First-principles data

Compound	Space group	System	Functional	Remark	Result	measured
MgCdZn$_{3}$Te$_{5}$	-	thin film exposing the (010) face, around 9 Å in thickness, indices relative to the ordered structure's axes	DFT-LDA	-	E$_{vac}$ − E$_{CBM}$ 3.49 eV	-
ReCr$_{2}$O$_{6}$	P4$_{2}$/mnm	(101)-oriented surface, d$_{slab}$ = 8.0 Å	HSE	-	highest spin moment of any atom 2.570 Bohr magnetons	-
HgGaTeI	P3m1	freestanding sheet, 1-layer-thick film	optB88-vdW	-	directional harmonic mean hole mass ⟨1/m$_{h}$*⟩⁻¹ 3.236 m₀	-
ordered Sn$_{0.25}$Ge$_{0.75}$	C2	neutral point defect $\mathrm{v_{Ge}}$ (site 5 of 5), calculated in a cell of 36 atoms	r²SCAN	-	mean radial shift ⟨Δr⟩ of the defect's first neighbours (negative if inward) -0.417 Å; largest host-atom relaxation distance 1.131 Å	-
BaCuPS$_{4}$	I$\bar{4}$	(100)-oriented surface, d$_{slab}$ = 16.9 Å	HISS	-	calculated E$_{g}$ (direct) 3.818 eV	-
RhPt$_{2}$Sn$_{4}$	R$\bar{3}$m	(10$\bar{1}$1)-oriented surface, d$_{slab}$ = 7.2 Å	r²SCAN	-	calculated band-gap energy 0.00 eV	-
silver thioaluminate	P3m1	point defect $\mathrm{Ru_{Ag}}$, 1-in-9 replacement	GGA-PBEsol	-	substitutional energy 2.58 eV	-
ScMoC$_{2}$	P6$_{3}$/mmc	(11$\bar{2}$0)-oriented surface, d$_{slab}$ = 6.2 Å	r2SCAN+rVV10	-	density of states within about 0.2 eV of the Fermi energy 0.538 states/eV per atom	-
YRh$_{2}$Zn$_{2}$	P4/mbm	-	GGA-PBEsol	-	E$_{form}$ -0.52 eV atom⁻¹	-
CaRuGa$_{2}$	Pnma	(100)-oriented surface, d$_{slab}$ = 7.3 Å	r2SCAN+SOC	-	vacuum work function 4.12 eV	-
Sr$_{2}$ZrSnO$_{6}$	P2$_{1}$/c	point defect $\mathrm{In_{Sn}}$, 1-in-4 replacement	GGA-PBEsol	-	total spin magnetic moment of the cell 0.989 Bohr magnetons; highest spin moment of any atom 0.117 Bohr magnetons	-
Sn4S3Se2Te3	P3m1	neutral S vacancy (site 1 of 3), 36-atom cell, from the pure elements	DFT-LDA	doubtful: it includes the strain energy of another functional's geometry	formation energy E$_{f}$ 0.86 eV	-
Ta$_{3}$Mo$_{5}$	P4/mmm	neutral point defect $\mathrm{v_{Ta}}$ (site 2 of 2), Ta-rich case, periodic cell with 32 atoms	HSE	doubtful: it includes the strain energy of another functional's geometry	formation energy E$_{f}$ 5.64 eV	-
ZrSn2PtSe8	C2	sheet, 1 layer	rVV10	-	calculated E$_{g}$ (direct) 0.631 eV	-
PbBi$_{3}$Fe$_{3}$TiO$_{12}$	P1	neutral point defect $\mathrm{Pb_{Bi}}$ (site 2 of 3), calculated in a cell of 40 atoms	DFT-LDA	not the ground state; doubtful: the moment doesn't fit the electron count, so bands are partly filled on this k-mesh	total spin magnetic moment of the cell 28.29 Bohr magnetons; highest spin moment of any atom 3.773 Bohr magnetons	-
Ba2MgAu	P4/mmm	(110) surface, 11.4 Å film	rev-vdW-DF2	-	calculated band-gap energy 0.00 eV	-
VZrCN	R$\bar{3}$m	-	r²SCAN	-	density of states within about 0.2 eV of the Fermi energy 0.477 states/eV per atom	-
Zn$_{3}$Al$_{2}$Te$_{6}$	R3	neutral point defect $\mathrm{v_{Zn}}$, calculated in a cell of 33 atoms	HSE	doubtful	calculated largest gap near E$_{F}$ 1.278 eV	-
ordered Zr$_{0.75}$Ti$_{0.25}$N	I4/mmm	(100)-oriented surface, d$_{slab}$ = 11.2 Å	HSE	doubtful: it includes the strain energy of another functional's geometry	surface energy σ 1.46 J/m2	-
ZrS	P4/nmm	-	HSEsol	-	calculated band-gap energy 0.00 eV	ZrS (NaCl type, Fm-3m): band gap 0 eV (a metal, no gap)
RhCoAl$_{2}$	Fm$\bar{3}$m	(110)-oriented surface, d$_{slab}$ = 8.2 Å	HSE	-	density of states within about 0.2 eV of the Fermi energy 0.301 states/eV per atom	-
TaCo$_{4}$Ag	F$\bar{4}$3m	neutral point defect $\mathrm{v_{Ag}}$, calculated in a cell of 24 atoms	HISS	-	density of states within about 0.4 eV of the Fermi energy 0.418 states/eV per atom; spin polarisation in the vicinity of the Fermi level -27.02 %; total spin magnetic moment of the cell 23.06 Bohr magnetons; highest spin moment of any atom 2.000 Bohr magnetons	-
TiPdAu6	C2/m	-	HSE	-	density of states within about 0.4 eV of the Fermi energy 0.410 states/eV per atom	-
MnTa2S6	C2/m	sheet, 1 layer	SOGGA	doubtful: it includes the strain energy of another functional's geometry	E$_{form}$ -0.88 eV atom⁻¹	-
La$_{3}$Ni$_{4}$In$_{2}$	C2/m	-	PET-OMat-S (machine-learned potential)	-	Debye temperature from elastic wave velocities 192.4 K	-
ordered Mg$_{0.625}$Zn$_{0.375}$O	I4/mmm	point defect $\mathrm{Cu_{Mg}}$ (site 2 of 2), 1-in-10 replacement	PBEsol+U	-	total spin magnetic moment of the cell 1 Bohr magnetons; highest spin moment of any atom 0.637 Bohr magnetons	-
ordered Ge$_{2.5}$Si$_{1.5}$C$_{3}$	Cm	-	HSE	-	density of states within about 0.4 eV of the Fermi energy 0.070 states/eV per atom	-
Co$_{4}$InSn$_{4}$Pb$_{3}$	Amm2	-	HSE	doubtful: it includes the strain energy of another functional's geometry	E$_{form}$ 0.32 eV atom⁻¹	-
Mg3WO6	R-3	S substituting for O (site 1 of 2), 4.17% S	HSE	-	unit cell dimension c 10.33 Å; mean distance between the dopant and its 4 nearest neighbours 2.422 Å; relative change in mean atomic volume 5.463 %	-
ordered In$_{0.75}$Al$_{0.25}$As	P3m1	-	PET-OMAD-S (machine-learned potential)	-	E$_{form}$ -0.24 eV atom⁻¹	-
MgY$_{2}$GeO$_{6}$	R$\bar{3}$	neutral point defect $\mathrm{v_{Ge}}$, calculated in a cell of 40 atoms	DSH	-	total spin magnetic moment of the cell 4 Bohr magnetons	-
Zr4InGeN2	P-6m2	-	MACE-MPA-0 (machine-learned potential)	-	Voigt–Reuss–Hill shear modulus 67.76 GPa; isotropic Young's modulus in the Voigt–Reuss–Hill (VRH) scheme 176.0 GPa; stiffness matrix element C11 233.2 GPa; stiffness matrix element C12 100.6 GPa; stiffness matrix element C13 109.5 GPa; stiffness matrix element C33 206.0 GPa	-